Computed values

Hf6ZrCN6 in R3m, neutral missing Hf atom (v_Hf) (site 3 of 6), 42-atom supercell, referenced to the pure elements | hybrid DFT (HSE06) (remark: doubtful: it includes the strain energy of another functional's geometry) | defect formation enthalpy ΔHf: 2.14 eV
Ti3Ta3C4Si2 in P-3m1, neutral N interstitial, 48-atom cell, from the pure elements | DFT (r2SCAN) | defect formation enthalpy ΔHf: -1.19 eV
La2Cu3Al in P63/mmc, neutral Cu-on-Al antisite (Cu_Al), 36-atom supercell, referenced to the pure elements | BEEF-vdW (remark: doubtful: it includes the strain energy of another functional's geometry) | defect formation enthalpy ΔHf: 0.85 eV
Co3Pt in I4/mmm, neutral missing Co atom (v_Co) (site 3 of 3), Co-rich environment, 32 atoms per supercell | DFT-PBEsol (remark: doubtful: it relaxed to a cell whose proportions differ from the given one's by over 8%) | defect formation enthalpy ΔHf: 1.75 eV